Ni_Ga in wurtzite gallium(III) nitride in P63mc (charge 0, spin 3/2, about C3v symmetry, nucleus: Ga with 4 N at 1.94 to 1.96 Å, 3.17 Å from the atom with the most spin, mean of 3 alike, the lower in isotropic coupling's size of 2 such) was studied in r²SCAN on HSE06 geometries, where its quadrupole coupling eQVzz/h of ⁶⁹Ga equals 2.72 MHz and its net spin on the atom (in its Voronoi cell) equals 0.005 electrons.